Calculated properties

At the rev-vdW-DF2 level, P substituting for S (site 3 of 4) in PtSSe [P3m1] (25% P) shows an electronic DOS in a window of about ±0.4 eV centered on the Fermi energy of 0.256 states/eV per atom.
According to PBEsol, mercury replacing indium (HgIn) (site 2 of 2) in tetragonal Mg<sub>12</sub>PtIn<sub>3</sub> [P4/mmm] (1 out of 6) has an electronic DOS in a window of about ±0.4 eV centered on the Fermi energy of 0.413 states/eV per atom.